Computed values

* cubic Al2Pt (space group Fm-3m), Mo diffusion via vacancies, at an Al lattice site with a paired Al vacancy, rich limits bounded by the pure elements or by spontaneously forming vacancies, no competing compounds included: PBEsol on r2SCAN geometries (remark: the same calculation in r2SCAN missed its lab check; diffusion in real samples may be far faster) activation energy for diffusion including vacancy formation in the platinum-rich limit 2.64 eV, activation energy for diffusion including vacancy formation in the aluminum-rich limit 3.94 eV